First-principles data

YCoC2 (Amm2), r2SCAN structure, axes a < b < c; hybrid DFT (HSE06); product of bulk resistivity and electron mean free path for current along a, with constant mean free path: 36.7 ×10⁻¹⁶ Ω m²; ρ₀λ product along b (constant mean free path approximation): 44.7 ×10⁻¹⁶ Ω m²; c-axis ρ₀λ figure of merit in the constant-mean-free-path approximation: 51.7 ×10⁻¹⁶ Ω m²; resistivity-mean free path product ρλ in the constant-λ approximation (from the orientationally averaged conductivity): 43.5 ×10⁻¹⁶ Ω m²
gas-phase BH(NH3) fragmenting into B(NH3) and atomic hydrogen; PBE0-D3(BJ)//ωB97X-D3(BJ) (remark: not checked against measurements; a ground state's spin is unsure); bond dissociation energy D_0: 3.46 eV
amorphous HfO2 between TiN(001) electrodes with 5.2 more O per nm², Hf atom (bonded to 6 O at 1.96 to 2.20 Å and 1 N at 2.57 Å; 2.1 Å from the defect's centre; 2.5 Å into the amorphous HfO2 from the electrode's outer plane) at an O vacancy (2.1 Å into the amorphous HfO2 from the electrode's outer plane) in a stack; LAK ΔSCF on r2SCAN geometries (remark: atoms' shifts narrowly missed their lab check; one small model of the interface; the stack has a lower, rebuilt form; includes a wider rearrangement of the stack; atoms move off their sites; the oxide's binding energies are probably too high); EB^F(Hf 4f, solid) − EB^V(Hf 4f, HfF4 gas): -8.73 eV
the gas-phase dissociative ionization e⁻ + WClBr → WCl + Br⁺ + 2 e⁻; PBE0-D3(BJ)//ωB97X-D3(BJ) (remark: not checked against measurements; a ground state's spin is unsure); thermodynamic energy threshold E_thr at 0 K: 15.64 eV
body-centred cubic Mo(110) / melt-quenched Mo2O5 / body-centred cubic Mo(110) structure with a Mo2O5 thickness near 4 Å, min. energy over 3 small samples, stack read from bottom to top, orientation relationship: close-packed rows parallel; DFT (r2SCAN) (remark: a learned potential made the glass; the film has reacted with the leads); net Bader charge of the lower Mo normalized to interface area: 8.8 e/nm²; Bader charge per area on the Mo2O5 (positive = electron deficit): -15.7 e/nm²; net charge per unit area of the top Mo from Bader analysis: 6.9 e/nm²
α-cristobalite SiO2(101) with 4.9 single silanols per nm², etch step (*CH2)(*O)2SiF + H2O(g) → (*O)2SiF(OH) + *CH3 (H2O breaking the Si-C back bond; CH2 in place of one of the site's O neighbours), 1.63 nm² cell; transition-state theory on RPBE//r2SCAN+rVV10 (remark: r2SCAN+rVV10 missed its lab check on barriers); log10(rate/s⁻¹) per free site, from the gas at 1 Torr and 25 °C: -40.3; log10(rate/s⁻¹) per free site, from the gas at 1 Torr and 250 °C: -22.2; log10(rate/s⁻¹) per free site, from the gas at 1 Torr and 600 °C: -12.5; log10(k/s⁻¹) from the adsorbed state at 25 °C: -33.3; log10(k/s⁻¹) from the adsorbed state at 250 °C: -13.8
aluminium (Al) (Fm-3m), O interstitial (O_i), O2 partial pressure of 1 bar, provided no compound precipitates; DFT (r2SCAN) (remark: this method missed its lab check on heats of solution; beyond the dilute limit, so only a formal value); log10 of the oxygen solubility (atoms per host atom) at 100 °C: 43.3; log10 of the oxygen solubility (atoms per host atom) at 400 °C: 22.0; log10 of the oxygen solubility (atoms per host atom) at 800 °C: 12.2
alpha-aluminium oxide, F-vacancy pair (FO–VAl), most stable configuration of each charge state; HSEsol (remark: not checked against measurements); ΔV_rel (q = -2, EF = EV): 4.1 Å^3; relaxation volume for q = -2, EF at the CBM: -11.8 Å^3; ∂E^f/∂ε_biax, (001) plane, tensile ε > 0, q = -2, EF = VBM: -201 meV/%; minimum ∂E_form/∂ε over orientations, uniaxial tension along [100] with lateral relaxation, charge state -2, Fermi level at Ev: -79 meV/%; max. dE_f/dε over orientations (uniaxial stress ∥ [100], tensile ε > 0, q = -2, EF = E_VBM): -60 meV/%